## SrCa2N2 [P-3m1], (11-20) surface, 7.9 Å film
mBEEF results
computed minimum direct band gap: 0.802 eV

## BaSr2Au6, slab cut parallel to the (10-10) plane, ~7 Å thick ({11-20} of the parent hexagonal lattice), outermost Au replaced by Cu
DFT-r2SCAN results
work function Φ: 3.1 eV